Crystal	Space group	Method	Energy of mixing ΔE$_{mix}$ (reference states: PtAl$_2$ and NiAl$_2$, both in space group Fm-3m) [meV atom⁻¹]
NiPtAl$_4$	P4/mmm, no. 123	RPA@r2SCAN	11.84